Calculated properties

- monoclinic Lu2MgTe4 [#10]: r2SCAN+rVV10 formation enthalpy -1.4 eV atom⁻¹
- monoclinic Cd2Si2As3P [#5]: r2SCAN formation enthalpy -0.2 eV atom⁻¹
- rhombohedral Zn4Se3S [#160]: HSE06 formation enthalpy -0.9 eV atom⁻¹
- cubic Ca4Ta6O19 [#197]: r2SCANh formation enthalpy -3.2 eV atom⁻¹
- orthorhombic Ba2NiIr [#38]: LDA formation enthalpy -0.1 eV atom⁻¹
- WMo7F48 [Im-3m]: HSE06+D3 formation enthalpy -2.5 eV atom⁻¹
- Hf4N5 [I4/m]: r2SCAN+rVV10 formation enthalpy -1.9 eV atom⁻¹
- tetragonal Sr20Au7SbO32 [#121]: r2SCANh formation enthalpy -2.2 eV atom⁻¹
- Cu2GaO2(BO3) ludwigite: r2SCAN formation enthalpy -1.6 eV atom⁻¹
- YZr4N4 [C2/m]: r2SCAN formation enthalpy -1.7 eV atom⁻¹
- trigonal Co2Si3 [#164]: r2SCAN formation enthalpy -0.4 eV atom⁻¹
- tetragonal Lu3Co2Cd [#123]: r2SCAN formation enthalpy -0.3 eV atom⁻¹
- orthorhombic NdPd2Ge [#62]: r2SCAN formation enthalpy -0.9 eV atom⁻¹
- Ca5Pt2 [C2/c]: r2SCAN formation enthalpy -0.7 eV atom⁻¹
- trigonal yttrium oxide carbodiimide [#164]: HSE06 formation enthalpy -2.3 eV atom⁻¹
- AgGaTeSe [Cc]: r2SCAN formation enthalpy -0.4 eV atom⁻¹